DFT results

At the DD-r2SCAN level, the nitrogen-vacancy pair (N_C–Vac_Si) in 4H-SiC [P6_3mc, hexagonal] (ground-state configuration in each charge state) (remark: its two charges lie on unlike sites or axes; not checked against measurements) shows a transition level above valence band (0/-1) of 1.69 eV, a pressure coefficient of the transition level's height above the valence band (0/-1) of -3 meV/GPa and a pressure coefficient of the transition level's depth below the conduction band (0/-1) of 6 meV/GPa.